{"compound": "ordered Mg0.75Cd0.25O(210) surface", "space_group": "Pmn2_1", "method": "r²SCAN", "E_surf [J m⁻²]": 1.31}
{"compound": "bismuth magnesium titanate", "space_group": "R3", "method": "r²SCANh, of the electrons alone, at long wavelengths", "birefringence": 0.094, "refraction index": 2.326}
{"compound": "HfIn(201) surface", "space_group": "P4/mmm", "method": "r²SCAN", "vacuum work function [eV]": 3.97}
{"compound": "Sc4Ge3", "space_group": "I-43d", "method": "r²SCAN", "cell volume per atom [Å³ per atom]": 20.1}
{"compound": "sodium thioantimonite", "space_group": "P2_13", "method": "r²SCAN", "high-frequency relative permittivity": 4.70}
{"compound": "Mg2CdZnSe4", "space_group": "I-42m", "method": "AMSET without the carriers' screening of phonons (r²SCAN's bands fitted to HSE06's, with spin-orbit coupling)", "μ_n at 900 K from AMSET [cm²/(V s)]": 51, "n-type PF_max at 900 K calculated with AMSET [μW/(cm K²)]": 4.2, "AMSET-predicted Seebeck coefficient α at 900 K for 10¹⁹ cm⁻³ electron doping [μV/K]": -225, "zT_max (n-type, 900 K, assumed κ_lat)": 0.30, "AMSET electron mobility along the second-best axis at 900 K [cm²/(V s)]": 52, "1/τ_POP (electrons, pure crystal, 900 K) [per ps]": 165.3}
{"compound": "B20 RuGe", "space_group": "P213", "method": "r²SCAN+rVV10", "magnetization M [μB/atom]": 0.00}
{"compound": "KAgSe", "space_group": "P4/nmm", "method": "r²SCAN", "magnetization M [μB/atom]": 0.00}
{"compound": "Li2ZnS2(10-11) surface", "space_group": "P3m1", "method": "r²SCAN+rVV10", "remark": "perhaps lowered by a distortion", "E_surf [J m⁻²]": 0.59}
{"compound": "Sc2CuSe", "space_group": "Cmcm", "method": "r²SCAN", "formation energy per atom [eV per atom]": -1.03}
{"compound": "SrZrO3", "space_group": "Pnma", "system": "gap: HSE06, wavelength: 589, thickness: 500", "method": "r²SCAN with independent particles and HSE06's gap, at long wavelengths", "n(0) (IPA)": 1.982, "independent-particle birefringence Δn in the long-wavelength limit": 0.010}
{"compound": "Sc2MoO6", "space_group": "P4_2/mnm", "method": "r²SCAN+rVV10", "magnetization M [μB/atom]": 0.00}
{"compound": "Mo3Ir", "space_group": "Pm-3n", "system": "(210) surface", "method": "r²SCAN", "vacuum work function [eV]": 4.47}
{"compound": "CdNiF6", "space_group": "R-3", "system": "(01-12) surface, no spin", "method": "r²SCAN+U", "ionization energy [eV]": 9.96}
{"compound": "titanium oxyfluoride", "space_group": "P4/mmm", "method": "at 0 K, the Pockels tensor", "largest clamped electro-optic coefficient [pm/V]": 0.00, "largest clamped electro-optic figure of merit n³r/ε with ε along the field [pm/V]": 0.00, "clamped (n³r)_max [pm/V]": 0.0}
{"compound": "CuGeAsTe", "space_group": "Pca2_1", "method": "r²SCAN+rVV10", "cell volume per atom [Å³ per atom]": 23.9}
{"compound": "Ba5Al5Pb", "space_group": "P-6m2", "method": "r²SCAN", "square root of the Fermi-surface average of v_F² [10⁵ m/s]": 4.86}
{"compound": "Ho2CdTe4", "space_group": "Fd-3m", "system": "(311) surface", "method": "r²SCAN", "E_surf [J m⁻²]": 0.50}
{"compound": "Al4SiO8", "space_group": "C2/m", "method": "the Bethe-Salpeter equation for an X-ray absorption spectrum (on r²SCAN's bands)", "O K-edge XANES first-peak cross section (BSE) [Mb]": 2.03}
{"compound": "CaTi2O5", "space_group": "Pmmn", "method": "r²SCAN+rVV10", "shear modulus G [GPa]": 49, "Young's modulus [GPa]": 119}
{"compound": "K2CuP", "space_group": "Cmcm", "method": "r²SCAN+rVV10", "theoretical density [g/cm³]": 2.82, "energy above the lowest-energy combination of other phases [meV atom⁻¹]": -30, "cohesive energy [eV per atom]": 2.81}
{"compound": "Ag2HgSiSe4", "space_group": "I-42m", "method": "HSE06", "formation energy per atom [eV per atom]": -0.36}
{"compound": "BeP2N4", "space_group": "R-3", "method": "HSE06", "magnetization M [μB/atom]": 0.00}
{"compound": "MgHg2Te3", "space_group": "Cc", "method": "AMSET without the carriers' screening of phonons (r²SCAN's bands fitted to HSE06's, with spin-orbit coupling)", "μ_n at 300 K from AMSET [cm²/(V s)]": 567, "n-type PF_max at 300 K calculated with AMSET [μW/(cm K²)]": 2.5, "AMSET-predicted Seebeck coefficient α at 300 K for 10¹⁹ cm⁻³ electron doping [μV/K]": -60, "zT_max (n-type, 300 K, assumed κ_lat)": 0.07, "AMSET electron mobility along the second-best axis at 300 K [cm²/(V s)]": 567, "1/τ_POP (electrons, pure crystal, 300 K) [per ps]": 36.2}
{"compound": "rutile tin dioxide", "space_group": "P4_2/mnm", "method": "r²SCAN+rVV10", "theoretical density [g/cm³]": 6.95, "energy above the lowest-energy combination of other phases [meV atom⁻¹]": -548, "cohesive energy [eV per atom]": 5.01, "measured": "density = 6.95 g/cm³ (cassiterite, single crystal), cohesive energy = 4.7372 eV per atom (tetragonal, 0 K)"}
{"compound": "HoPt4B", "space_group": "P6/mmm", "method": "phonons alone in r²SCAN, at 300 K", "electron mean free path λ at 300 K (r2SCAN) [nm]": 5.8}
{"compound": "cubic strontium stannate", "method": "DD-RSH-CAM with spin-orbit coupling", "computed DD-RSH-CAM direct–fundamental gap difference E_g,dir − E_g [eV]": 0.76}
{"compound": "HfTaTc2", "space_group": "Fm-3m", "system": "(211) surface", "method": "r²SCAN", "E_surf [J m⁻²]": 3.05}
{"compound": "chalcopyrite MgSnAs2(100) surface", "space_group": "I-42d", "method": "r²SCAN", "E_surf [J m⁻²]": 0.74}
{"compound": "B1 yttrium monoselenide", "method": "r²SCAN", "theoretical density [g/cm³]": 5.84, "energy above the lowest-energy combination of other phases [meV atom⁻¹]": -27, "cohesive energy [eV per atom]": 5.33, "total DOS at the Fermi energy [per eV per atom]": 0.50}
{"compound": "Pb(BF4)Cl", "space_group": "Pmn2_1", "method": "r²SCAN, static, by perturbation theory", "maximum co-polarised NLO coefficient d in the static limit [pm/V]": 0.50, "powder average of the second-order non-linear coefficient d at zero frequency [pm/V]": 0.27}
{"compound": "Fe3GaSi2", "space_group": "P6/mmm", "method": "r²SCAN", "cell volume per atom [Å³ per atom]": 13.5}